First-principles data

Within RPBE, niobium diffusion in the Ru lattice (remark: the same calculation in r2SCAN missed its lab check) is found to have a Q = E_f + E_m (E_f = 0 if no defect must form) of 4.72 eV.
Within r2SCAN, titanium diffusion in the Ir lattice (remark: this method missed its lab check) is found to have a Q = E_f + E_m (E_f = 0 if no defect must form) of 4.43 eV.
hydrogen diffusion in the Mo lattice was studied in PBEsol (remark: the same calculation in r2SCAN missed its lab check), where its Q = E_f + E_m (E_f = 0 if no defect must form) equals 0.16 eV.
Within RPBE, grain boundary diffusion of Ru along the Σ5 (310)[001] symmetric tilt grain boundary in fcc Cu (remark: the same calculation in r2SCAN missed its lab check; may depend on the cell's width) is found to have a diffusion activation energy along [1-30], including any defect formation of 1.45 eV, an activation energy in the easiest direction minus the bulk value of -1.17 eV and a lowest grain-boundary diffusion activation energy relative to bulk, including the segregation energy of -1.24 eV.